Within r2SCAN+SOC, NbCu5 (F-43m) (in the ZrCu5 lattice) is found to have an electronic density of states near the Fermi level (within about 0.2 eV) of 0.509 states/eV per atom. CaAg2Ge2 (I4/mmm) (-2% uniaxial strain along [110]) was studied in DFT (r2SCAN), where its electronic density of states near the Fermi level (within about 0.2 eV) equals 0.286 states/eV per atom, its elastic strain energy equals 1.871 meV atom⁻¹ and its uniaxial tensile stress (negative in compression) equals -1.536 GPa. Within hybrid DFT (HSE06), CaLuSe2 (R-3m) is found to have an electronic density of states near the Fermi level (within about 0.2 eV) of 0.299 states/eV per atom and a mean Fermi velocity ⟨v_F⟩ of 7.563 10⁵ m/s. Within DFT-PBEsol, VNbN2 (Pmm2) (on the lattice of TaNbN2) is found to have an electronic density of states near the Fermi level (within about 0.2 eV) of 0.146 states/eV per atom. Within DFT (LDA), NiSbSe (Pmn21) is found to have an electronic density of states near the Fermi level (within about 0.2 eV) of 0.555 states/eV per atom. Within DFT (r2SCAN), AuSn (P21/m) is found to have an electronic density of states near the Fermi level (within about 0.2 eV) of 0.414 states/eV per atom and a mean Fermi velocity ⟨v_F⟩ of 10.44 10⁵ m/s. Within DFT (LDA), YTiIr2Al (I-4m2) is found to have an electronic density of states near the Fermi level (within about 0.2 eV) of 0.772 states/eV per atom. Within DFT (LDA), Mn2Fe2Ni (I4mm) is found to have an electronic density of states near the Fermi level (within about 0.2 eV) of 1.273 states/eV per atom, a spin polarization near E_F of -39.27 % and a maximum local spin moment of 3.434 Bohr magnetons. Within DFT-PBEsol, CrRh4 (I4/m) (-1% uniaxial strain along [100]) is found to have an electronic density of states near the Fermi level (within about 0.2 eV) of 1.130 states/eV per atom, a spin polarization near E_F of 9.90 %, a maximum local spin moment of 1.508 Bohr magnetons, an elastic strain energy of 1.416 meV atom⁻¹ and a uniaxial tensile stress (negative in compression) of -3.447 GPa. Ca2Pd2Mg (Immm) was studied in HISS, where its electronic density of states near the Fermi level (within about 0.2 eV) equals 0.336 states/eV per atom. Within r2SCAN+rVV10, TaW3Ru2 (Cmmm) (on the lattice of TaW3Ag2) is found to have an electronic density of states near the Fermi level (within about 0.2 eV) of 1.208 states/eV per atom. SrNiSi (P4/nmm) (biaxially strained by +0.5% in the (001) plane) was studied in hybrid DFT (HSE06), where its electronic density of states near the Fermi level (within about 0.2 eV) equals 0.529 states/eV per atom, its elastic strain energy equals 0.536 meV atom⁻¹ and its average in-plane normal stress (+ tensile, − compressive) equals 0.344 GPa.